| compound | method | formation enthalpy [eV/atom] | measured |
|---|---|---|---|
| rock salt CuCl | MACE-MPA-0 (machine-learned potential) | -0.30 | CuCl (nantokite, F-43m): formation enthalpy -0.711 eV/atom (298 K) |